Computed values

[PBEsol] NbFe8Al3 (P3m1, #156), neutral Al vacancy (next to 3 Al, 12 Fe and 1 Nb), periodic cell with 36 atoms: density of electronic states g(E) within roughly 0.4 eV on either side of the Fermi level = 1.079 states/eV per atom, electron spin polarization in an energy window around EF = -0.85 %, net spin magnetisation per cell = 26.57 μ_B, maximum atom-resolved spin moment = 1.470 μ_B
[PET-OMat-S (machine-learned potential)] (010) Pt5Cu7 surface (C2/m, #12), 12.1 Å thin film: surface energy per unit area = 1.6 J/m²
[r²SCAN] Ba2CuGa3Al4 (P-4m2, #115), neutral Ga vacancy (4-fold site), periodic cell with 30 atoms: density of electronic states g(E) within roughly 0.4 eV on either side of the Fermi level = 0.374 states/eV per atom
[r²SCAN] CsLi2BiBr6 (R-3, #148), substitutional Ti impurity at the Bi site, 1 in every 4 substituted: lattice constant a = 6.947 Å, c lattice constant = 26.19 Å, average nearest-neighbor distance at the 6-coordinate dopant site = 2.608 Å, change in cell volume per atom = -2.309 %
[HSE06] Ta7VC8 (P-1, #2), neutral C vacancy (site 3 of 4), 32-atom cell, chemical potentials of the pure elements (remark: doubtful: it includes the strain energy of another functional's geometry): formation energy E_f = 0.5 eV
[HSE06] Ta4Nb2C3 (P3m1), neutral B interstitial, 36-atom cell, from the pure elements (remark: doubtful: it includes the strain energy of another functional's geometry): formation energy E_f = -0.3 eV
[HSE06] LaYPt4Ni6 (Immm, #71) (remark: doubtful: the run may have ended in a false, metastable or unconverged electronic or spin state): E_form = -0.7 eV/atom
[MACE-MPA-0 (machine-learned potential)] La2Au4Ag3 (Fmmm): lowest optical phonon frequency at Γ (imaginary shown as negative) = 30.75 1/cm
[PBE0@PBE] (010) RbK2Cl3 surface (Immm, #71), 6.4 Å thin film: electron affinity χ = 0.7 eV
[HSE06] (010) Ge4S2SeTe surface (P2_1/m, #11), 5.9 Å thin film: calculated band gap = 0.9 eV
[PBEsol] BaPt2As2 (I4/mmm, #139): density of electronic states g(E) within roughly 0.2 eV on either side of the Fermi level = 0.581 states/eV per atom
[r²SCAN] Ti3Ta4NbC4 (P3m1, #156), neutral Ti-on-Ta antisite (site 3 of 4), periodic cell with 48 atoms: density of electronic states g(E) within roughly 0.4 eV on either side of the Fermi level = 0.612 states/eV per atom
[r²SCAN] MgPt2Zn2Ga2 (R-3m, #166): density of electronic states g(E) within roughly 0.4 eV on either side of the Fermi level = 0.250 states/eV per atom
[HSE06] Zn4S2SeTe (Pmm2, #25), neutral Se-on-S antisite, periodic cell with 32 atoms: calculated largest energy gap near the Fermi level = 2.009 eV, calculated occupied-unoccupied gap = 2.009 eV
[r²SCAN] In3Ga3AlSb7 (Cm, #8), substitutional Sn impurity at the In site (site 2 of 3), 1 in every 9 substituted: lattice constant a = 14.83 Å, lattice constant b = 4.488 Å, c lattice constant = 13.45 Å
[HSE06] (11-20) Hf2PbC MAX phase surface, 5.0 Å thin film: density of electronic states g(E) within roughly 0.2 eV on either side of the Fermi level = 0.490 states/eV per atom
[r²SCAN] 24R-SiC, substitutional Ga impurity at the Si site (site 3 of 8), 3.12% Ga doping: calculated largest energy gap near the Fermi level = 1.913 eV, calculated occupied-unoccupied gap = 0.000 eV; vs observed: undoped SiC (24R, R3m): band gap = 2.73 eV (indirect, exciton energy gap (exciton binding energy not added), low temperature, optical absorption and luminescence)
[PBEsol] V5GaAl2, (100)-oriented film, ~9 Å slab cut parallel to {110} of the tetragonal parent structure, with Zn occupying the outermost Al sites: work function = 4.4 eV
[r²SCAN+SOC] HfZrAsP (P-6m2), neutral Hf vacancy, 32-atom cell: density of electronic states g(E) within roughly 0.4 eV on either side of the Fermi level = 0.350 states/eV per atom
[HSE12] Co4Ga3Ge (P4/mmm, #123): density of electronic states g(E) within roughly 0.2 eV on either side of the Fermi level = 0.302 states/eV per atom, electron spin polarization in an energy window around EF = -32.18 %, maximum atom-resolved spin moment = 1.318 μ_B
[HISS] (010) RbCaBrI2 surface (P2_1/m, #11), 4.6 Å thin film: calculated band gap = 5.4 eV
[PBEsol] Ti6CrMn3Ir2 (Amm2, #38): magnetic moment = 0.1 μ_B/atom
[r²SCAN] NbMo3Co4Si4 (Pm, #6): avg. distance from Nb to its 11 NNs = 2.706 Å, avg. distance from Mo to its 11 NNs = 2.691 Å
[PBEsol] Rb3FeO3 (C2/m, #12), substitutional Sn impurity at the Fe site, 1 in every 6 substituted: net spin magnetisation per cell = 4 μ_B, maximum atom-resolved spin moment = 3.396 μ_B